We ran rev-vdW-DF2 on SiH2I2* → SiH2I* + I* on Ni/Si-terminated NiSi(111) with 8.6 preadsorbed CO per nm² (1.16 nm² cell) (remark: the layer rearranges into a higher form than its reference, and a lower one may exist) and found that its Si-I distance in the transition state (breaking bond) is 2.81 Å, its magnitude of the transition state's imaginary frequency (rigid slab) is 221 cm-1, its net Bader charge on the adsorbate in the transition state is 0.09 e and its zero-point correction to the forward barrier is -0.03 eV.